First-principles data

fluorinated w-ZnO(10-10), 11.9 F nm⁻², Cl atom (bonded to 2 Zn of the surface) of reacted AlMe2Cl (split into C2H6Al (on F, O and Zn) and Cl (on Zn)), coverage 0.75 per nm² / r2SCAN+rVV10 (remark: the surface is metastable, as it has a lower form; other products may be lower) / smallest r(Cl–Zn) to a substrate atom: 2.29 Å / longest adsorbate–surface Cl–Zn bond: 2.30 Å / perpendicular height above the outermost heavy atom of the adsorbate-free substrate: 0.0 Å
Rh(acac)(CO)2(ads) → Rh(CH3C(O)CHC(CH2)O)(CO)2(ads) + H(ads) on Rh(211) at a preadsorbed Al coverage of 5.6 nm⁻², 1.78 nm² cell, acac: acetylacetonate / harmonic transition-state theory on optB88-vdW//rev-vdW-DF2 (remark: the same calculation in rev-vdW-DF2 missed its lab check on clean surfaces' barriers; may be too fast, as any rise to the separated fragments isn't counted) / log10 of the fraction of gas-phase collisions with the surface that lead to reaction at 300 °C: 0.0
a-Ga-Zn-O (cation ratio Ga:Zn = 5:1), H atom (neighbours Ga at 1.62 Å (which has 3 O), Ga at 1.79 Å (4 O); nearest O at 2.54 and 2.55 Å) at an O vacancy holding one H (charge -1; as H on metal; the missing O was bonded to 3 Ga; nearest metals Ga at 1.8 Å, Ga at 1.8 Å, Ga at 2.5 Å, Ga at 3.4 Å and Ga at 3.7 Å) / LAK on r2SCAN geometries (remark: such values missed their lab check, which had only other elements; a learned potential made the glass; metals trap two of the electrons) / ²H quadrupole coupling constant C_Q: 0.086 MHz / EFG tensor asymmetry: 0.15
amorphous InGaZnO4 (cooled at 270 K/ps), O atom (neighbours In at 2.03 Å (which has 5 O), In at 2.04 Å (5 O), In at 2.36 Å (6 O); 3.99 Å from the defect) at an O vacancy (charge 0; the missing O was bonded to 1 In, 1 Ga and 2 Zn; nearest metals In at 1.6 Å, Zn at 1.8 Å, Ga at 2.3 Å, Zn at 2.8 Å and Ga at 3.4 Å), 1 eV broadening, energy scale calibrated to ZnO's measured peak / r2SCAN with half a core hole (remark: not checked against measurements; a learned potential made the glass) / σ_peak (O K-edge absorption, 1st of 4 peaks): 1.06 Mb / O K-edge XANES peak height (absolute cross section, 2nd of 4 peaks): 0.65 Mb / σ_peak (O K-edge XAS, peak 3 of 4): 1.00 Mb / O K-edge NEXAFS peak height (absolute cross section, 4th of 4 peaks): 0.59 Mb
gaseous SiFCl2I, name: dichlorofluoroiodosilane / binary-encounter-Bethe (BEB) theory on G0W0 levels//ωB97X-D3(BJ) (remark: not checked against measurements) / total electron-impact ionization cross section at 100 eV: 14.2 Å² / total electron-impact ionization cross section at 200 eV: 11.1 Å² / total electron-impact ionization cross section at 500 eV: 6.39 Å² / total electron-impact ionization cross section at 1000 eV: 3.85 Å²
Hf on Al's site near the interface of amorphous HfO2 on amorphous Al2O3, 1.1 Å into the amorphous Al2O3 from interface 1, at a site bonded to 5 O / TASK (remark: one site in one model; a metastable level in HSE06; the glass itself may hold the carrier; the same calculation in HSE06 missed its lab check) / +1/0 CTL referenced to the VBM of amorphous HfO2: 5.02 eV
elementary step Si3H8* → SiH3SiH2* + SiH3* on the Si-terminated tetragonal WSi2(112) slab bearing 6.4 Br per nm², 1.24 nm² cell / harmonic transition-state theory on optB88-vdW//rev-vdW-DF2 (remark: the same calculation in rev-vdW-DF2 missed its lab check on clean surfaces' barriers; the surface itself rearranges; the layer has a lower arrangement that the search missed; the layer rearranges into a higher form than its reference, and a lower one may exist; DFT didn't follow the whole path) / log10(kf/s⁻¹) at 200 °C: -8.3 / log10(kf/s⁻¹) at 300 °C: -5.0 / log10(kf/s⁻¹) at 400 °C: -2.7
perovskite BaTiO3 with 2 Na for Ba and 1 O vacancy in 8 formula units, lowest arrangement found, stress-free, space group Pm, pseudocubic axes a ≤ b ≤ c / r2SCAN+rVV10 (remark: not checked against measurements; includes local shifts around the defects) / average a-axis polar displacement of titanium atoms: 0.000 Å / mean polar displacement Δ_Ti along b: 0.063 Å / mean polar off-centring of titanium along the c axis: 0.177 Å
tetragonal (P42/nmc) HfO2 with Lu on 6.25% of the cation sites and compensating vacancies on 1.56% of the O sites, clamped to the polar phase's (111) plane at 0% biaxial strain, in its own lowest orientation, one quasi-random Hf30Lu2O63 cell / r2SCAN (remark: not checked against measurements; the tetragonal cell is distorted, and is tetragonal only on average) / average high-frequency dielectric constant ε∞: 4.65
surface reaction NH2* → NH* + H* on aluminum-terminated D023-ZrAl3(110) / RPBE//rev-vdW-DF2 / activation energy from the adsorbed reactant: 1.53 eV
arsenic(III) selenide (As2Se3) [C2/m, monoclinic], K dopant on an As site, on the 4i site with 3 Se neighbours at a mean 2.47 Å / HSE06 (remark: a further charge may be stable; this method missed its lab check) / most positive stable charge: 0.00 e / lowest stable charge state q: -2 e
clean GaN(10-10) with one Al atom substituted at the nearest same-type surface site not bonded to the reaction site, reaction Ga(CH3)3(g) → Ga(CH3)2* + CH3* (dissociative adsorption; Ga(CH3)2 goes to the N atom and CH3 to the Ga atom) at two bonded surface atoms (bare Ga and bare N), 1.32 nm² cell / RPBE//r2SCAN+rVV10 (remark: not checked against measurements) / adsorption energy of the reactant before it reacts (negative values mean binding): -0.17 eV / E(product) − E(separated reactants): -1.20 eV
the gas-phase dissociative ionization e⁻ + Sc(OEt)3 → Sc(OEt)2⁺ + OEt + 2 e⁻ / B2GP-PLYP-D3(BJ)//ωB97X-D3(BJ) (remark: not checked against measurements; a structure keeps a stray imaginary mode) / minimum energy thermochemically required for the reaction at 0 K: 10.53 eV
a-In-Zn-O (cation ratio In:Zn = 1:3), O atom (bonded to 1 In and 3 Zn at 1.95 to 2.28 Å) (the higher in coupling of 2 such), defect-free, quenched sample 5 / HSE06 on r2SCAN geometries (remark: such values missed their lab check; a learned potential made the glass) / C_Q (e²qQ/h) of ¹⁷O: 3.15 MHz
Si3H8* → SiH3SiH2* + SiH3* on Si-terminated NbSi2(10-12) with 7.8 CH3O nm⁻² preadsorbed, 1.53 nm² cell / harmonic transition-state theory on rev-vdW-DF2 (remark: this method missed its lab check on clean surfaces' barriers; the surface itself rearranges; an adsorbed state may be short-lived; it may split as it lands; only an estimate, as no saddle converged) / log10(kf/s⁻¹) at 200 °C: -13.7 / log10(kf/s⁻¹) at 300 °C: -8.9 / log10(kf/s⁻¹) at 400 °C: -5.6
monoclinic hafnium dioxide, complex formed by a Sr dopant on a Hf site and an O vacancy defect, on the O site with 3 Hf neighbours at a mean 2.08 Å, net spin 0 μB at charge +2 and 1 μB at charge +1, in a metastable form at charge +1 / DD-r2SCAN (remark: one charge is never the lowest (negative U); the host also self-traps holes; such barriers missed their lab check, and real ones can be far lower) / classical barrier to hole trapping by the defect in charge state +1, from configuration-coordinate curves: 2.12 eV / Eb (Marcus), hole capture, q = +1: 1.57 eV